{"formula": "reactant complex of the gas-phase reaction HfCp2Cl2 + C6H5OH → Hf(OC6H5)Cp2Cl + HCl", "case": "singlet; second reactant: a molecular model of a phenolic hydroxyl; surface modeled: an oxidised carbon mask, or a resist", "xc": "ωB97X-D3(BJ)", "distance between the Hf and Cl atoms whose bond is broken in the reaction [Å]": 2.44, "Hf-Cl Mayer bond order (bond broken by the reaction)": 0.91, "distance between the H and O atoms whose bond is broken in the reaction [Å]": 0.97, "H-O Mayer bond order (bond broken by the reaction)": 0.94, "d(Hf–O) for the bond formed by the reaction [Å]": 4.68, "MBO(Hf–O) for the bond formed during the reaction": 0.00}
{"formula": "the product complex of the gas-phase reaction HfCpCl3 + Si(NH2)4 → Hf(NH2)CpCl2 + SiCl(NH2)3", "case": "singlet; second reactant: a molecular model of an amino group; surface modeled: silicon nitride", "xc": "ωB97X-D3(BJ)", "distance between the Hf and Cl atoms whose bond is broken in the reaction [Å]": 4.39, "Hf-Cl Mayer bond order (bond broken by the reaction)": 0.00, "distance between the Si and N atoms whose bond is broken in the reaction [Å]": 1.87, "Si-N Mayer bond order (bond broken by the reaction)": 0.91, "d(Hf–N) for the bond formed by the reaction [Å]": 2.32, "MBO(Hf–N) for the bond formed during the reaction": 0.52}
{"formula": "the gas-phase ligand exchange HfF4 + SiH2Cl2 → HfClF3 + SiH2ClF", "xc": "ωB97X-D3(BJ)", "interatomic distance R(Hf-Cl) of the newly created bond in the first product [Å]": 2.34, "MBO(Hf–Cl) for the new bond in the first product": 1.08, "first product's Hirshfeld charge on hafnium [e]": 0.96, "Si–F internuclear separation for the new bond in the second-listed product [Å]": 1.59, "Si-F Mayer BO (bond formed, product 2)": 1.11, "Hirshfeld charge at the Si center of the second product [e]": 0.44}
{"formula": "TS for the abstraction HfCl₄ + SiCl₃ → HfCl₃ + SiCl₄ in the gas phase", "case": "doublet path", "xc": "ωB97X-D3(BJ)", "r_Hf–Cl (breaking bond) [Å]": 2.53, "Mayer bond order for the Hf-Cl bond being cleaved": 0.59, "forming Si–Cl bond length [Å]": 2.36, "Mayer bond order between the bond-forming Si and Cl atoms": 0.64}
{"formula": "gaseous HfClBr", "case": "name: bromochlorohafnium", "xc": "ωB97X-D3(BJ)", "interatomic distance d(Hf-Cl) [Å]": 2.323, "interatomic distance d(Hf-Br) [Å]": 2.468, "Br-Hf-Cl bond angle [°]": 177}
{"formula": "gaseous HfCl(NH2)2⁻", "case": "singlet, anion of: diamidochlorohafnium", "xc": "ωB97X-D3(BJ)", "interatomic distance d(Hf-Cl) [Å]": 2.432, "Hf–N distance (center to ligand) [Å]": 2.059, "smallest Cl–Hf–N bond angle [°]": 119, "maximum bond angle θ(Cl-Hf-N) [°]": 128, "angle N-Hf-N [°]": 113}
{"formula": "exchange reaction HfCl₄(g) + Zn(C₂H₅)₂(g) → Hf(C₂H₅)Cl₃(g) + Zn(C₂H₅)Cl(g)", "xc": "ωB97X-D3(BJ)", "length of the reacting Hf–Cl bond in the first reactant [Å]": 2.31, "Hf–Cl Mayer bond order in the first reactant (reacting bond)": 1.17, "q_Hirshfeld(Hf) in the first reactant [e]": 0.66, "bond distance d(Zn–C) (reactant 2, reacting bond) [Å]": 1.96, "Mayer bond index for the Zn-C bond that reacts in the second reactant": 0.97, "Hirshfeld charge on Zn in the second reactant [e]": 0.48}
{"formula": "reactant complex of the gas-phase reaction HfCl4 + cyclo[NHSiH2NHSiH2] → Hf(cyclo[NSiH2NHSiH2])Cl3 + HCl", "case": "singlet; second reactant: a molecular model of a silazane ring of two Si; surface modeled: silicon nitride", "xc": "ωB97X-D3(BJ)", "distance between the Hf and Cl atoms whose bond is broken in the reaction [Å]": 2.36, "Hf-Cl Mayer bond order (bond broken by the reaction)": 1.05, "distance between the H and N atoms whose bond is broken in the reaction [Å]": 1.02, "H-N Mayer bond order (bond broken by the reaction)": 0.90, "d(Hf–N) for the bond formed by the reaction [Å]": 2.33, "MBO(Hf–N) for the bond formed during the reaction": 0.42}
{"formula": "reactant complex of the gas-phase reaction HfCpCl3 + Si(OH)2(OSiH3)2 → Hf(OSi(OH)(OSiH3)2)CpCl2 + HCl", "case": "singlet; second reactant: a molecular model of a geminal silanol; surface modeled: silica", "xc": "ωB97X-D3(BJ)", "distance between the Hf and Cl atoms whose bond is broken in the reaction [Å]": 2.43, "Hf-Cl Mayer bond order (bond broken by the reaction)": 0.92, "distance between the H and O atoms whose bond is broken in the reaction [Å]": 0.97, "H-O Mayer bond order (bond broken by the reaction)": 0.87, "d(Hf–O) for the bond formed by the reaction [Å]": 2.30, "MBO(Hf–O) for the bond formed during the reaction": 0.37}
{"formula": "gas-phase reaction HfCl4 + B(OH)(OSiH3)2 → Hf(OB(OSiH3)2)Cl3 + HCl", "case": "second reactant: a molecular model of boron's hydroxyl; surface modeled: silica", "xc": "ωB97X-D3(BJ)", "length of the reacting Hf–Cl bond in the first reactant [Å]": 2.31, "Hf–Cl Mayer bond order in the first reactant (reacting bond)": 1.17, "q_Hirshfeld(Hf) in the first reactant [e]": 0.66, "bond distance d(H–O) (reactant 2, reacting bond) [Å]": 0.96, "Mayer bond index for the H-O bond that reacts in the second reactant": 0.91}
{"formula": "gaseous HfCl4", "xc": "PBE0-D3(BJ)", "Hf-Cl bond length (central atom to ligand) [Å]": 2.302, "central Hf atomic charge from intrinsic atomic orbitals [e]": 1.23, "Bader charge of the central Hf atom [e]": 2.42}
{"formula": "transition structure for the gas-phase conversion of HfCl₄ and HOSiH₂OSiH₂OH into Hf(OSiH₂OSiH₂OH)Cl₃ and HCl", "case": "singlet path; second reactant: a molecular model of a pair of neighbouring silanols; surface modeled: silica", "xc": "ωB97X-D3(BJ)", "remark": "another of the model's groups binds in the highest saddle, which may lie too low", "r_Hf–Cl (breaking bond) [Å]": 2.72, "Mayer bond order for the Hf-Cl bond being cleaved": 0.46, "r_H–O (breaking bond) [Å]": 1.44, "Mayer bond order for the H-O bond being cleaved": 0.19, "forming Hf–O bond length [Å]": 2.06, "Mayer bond order between the bond-forming Hf and O atoms": 0.71}
{"formula": "gaseous HfCl3(NH2)⁺", "case": "doublet, cation of: amidotrichlorohafnium", "xc": "ωB97X-D3(BJ)", "Hf–Cl distance (center to ligand) [Å]": 2.281, "interatomic distance d(Hf-N) [Å]": 2.257, "angle Cl-Hf-Cl [°]": 116, "smallest Cl–Hf–N bond angle [°]": 100, "maximum bond angle θ(Cl-Hf-N) [°]": 103}